First-principles data

1. CdI2-type VCl2: HSE06 computed lowest direct bandgap 4.34 eV
2. Ra2BaPoO6 (#225): r²SCAN computed lowest direct bandgap 2.69 eV
3. Ba2OTe (#129): GGA-PBE computed lowest direct bandgap 1.86 eV [experiment: optical gap 3.0 eV (approximate value)]
4. PbAlF5 (#12): HSE06 computed lowest direct bandgap 6.81 eV
5. Li2WO4 (#82): GGA-PBE computed lowest direct bandgap 4.98 eV
6. RaNiI6 (R-3), no spin: r2SCAN+rVV10 computed lowest direct bandgap 0.12 eV
7. Sr2ZrSiO6 (#225): HSE06 computed lowest direct bandgap 5.43 eV
8. KFeS2 (#15): HSE06 computed lowest direct bandgap 2.63 eV
9. ordered Rb1.5K0.5AuSb (#6): HSE06 computed lowest direct bandgap 1.60 eV
10. BaYCo2O5 (#129): HSE06 computed lowest direct bandgap 2.06 eV, calculated density 6.20 g/cm^3, energy relative to the most stable decomposition products 44 meV per atom
11. LiLaP2 (#11): HSE06 computed lowest direct bandgap 1.02 eV
12. Rb3Cu3Sb2 (#166): HSE06 computed lowest direct bandgap 1.88 eV, calculated density 4.45 g/cm^3, energy relative to the most stable decomposition products 1 meV per atom
13. CsMgAuSe2 (#67): HSE06 computed lowest direct bandgap 3.10 eV
14. NaPN2 (Pna21): HSE06 computed lowest direct bandgap 6.12 eV
15. KAlTe2 (#122): HSEsol computed lowest direct bandgap 2.99 eV, calculated density 3.78 g/cm^3
16. ScBr3 (#148): GGA-PBE computed lowest direct bandgap 3.16 eV
17. K3AgSnS4 (P2/c): HSE06 computed lowest direct bandgap 2.15 eV
18. CsCuF4 (#140): HSE06 computed lowest direct bandgap 3.31 eV, calculated density 4.71 g/cm^3
19. MgBe2H6 (#12): r2SCANh computed lowest direct bandgap 6.02 eV, calculated density 0.91 g/cm^3, energy relative to the most stable decomposition products 34 meV per atom
20. Rb4BaU3O12 (#166): r2SCAN+rVV10 computed lowest direct bandgap 2.33 eV
21. Li7N2Cl (#15): HSE06 computed lowest direct bandgap 2.31 eV
22. colquiriite-type LiCaCrF6: r2SCAN+U computed lowest direct bandgap 4.28 eV
23. Pb4O3I2 (#21): GGA-PBE computed lowest direct bandgap 1.05 eV
24. ordered Zr0.5Ti0.5F3 (#225): HSE06 computed lowest direct bandgap 2.19 eV, calculated density 2.98 g/cm^3